With HSE, we obtain for the hafnium vacancy (V_{Hf}) in monoclinic HfO2 (net spin moment: 0 μB for charge -2, 1 μB for charge -3, metastable defect configuration for charge -3) (remark: one charge is never the lowest (negative U); the carrier changes its orbital on the way; one vibration describes it poorly; the host also self-traps holes; from an extrapolated curve; such barriers missed their lab check, and real ones can be far lower) a classical hole trapping barrier from configuration-coordinate potential energy curves, defect charge -3 before capture of 0.32 eV and a Marcus-theory energy barrier to hole capture, initial charge -3 of 0.09 eV.